{"compound": "Ta2VNbO10", "space_group": "Amm2", "system": "at 5 GPa", "method": "PBE0", "theoretical band gap [eV]": 4.09}
{"compound": "SnSSe", "system": "sheet", "method": "WC", "theoretical band gap [eV]": 0.90}
{"compound": "rhombohedral ScBi2FeO6", "space_group": "R3, No. 146", "system": "(0001) plane strained biaxially by +3%, remaining dimensions unchanged", "method": "PBE0", "theoretical band gap [eV]": 4.09}
{"compound": "Sb4S3Se3", "system": "nanosheet, -1% in-plane biaxial strain", "method": "r²SCAN", "theoretical band gap [eV]": 1.29}
{"compound": "TiGeO4", "space_group": "P-4m2", "system": "on the lattice of HfGeO4", "method": "GGA-PBE", "theoretical band gap [eV]": 1.20}
{"compound": "cubic perovskite BaMoO3", "space_group": "Pm-3m, No. 221", "system": "under biaxial strain of -2% in the (110) plane", "method": "vdW-DF-C09", "theoretical band gap [eV]": 0.00}
{"compound": "double perovskite La2CrFeO6", "space_group": "R-3", "system": "-1% uniaxial strain along [0001]", "method": "GGA-PBE", "remark": "not the ground state", "theoretical band gap [eV]": 0.00}
{"compound": "orthorhombic Sr2Pb2O3S", "space_group": "Fmm2, No. 42", "system": "under biaxial strain of +0.8% in the (001) plane", "method": "HSE06@PBE", "theoretical band gap [eV]": 1.17}
{"compound": "Zr3C2N", "space_group": "P6322", "method": "r2SCAN+D3(BJ)-ATM", "theoretical band gap [eV]": 0.00}
{"compound": "γ-AgI", "method": "GGA-PBE", "theoretical band gap [eV]": 1.34, "measured": "band gap = 2.8 eV (zincblende)"}
{"compound": "tetragonal NaAgCl2", "space_group": "P4/mmm, No. 123", "system": "under biaxial strain of +2.4% in the (110) plane", "method": "GW (G₀W₀@PBE)", "theoretical band gap [eV]": 2.91}
{"compound": "rhombohedral WSTe", "space_group": "R3m, No. 160", "method": "HSE06@PBE", "theoretical band gap [eV]": 0.89}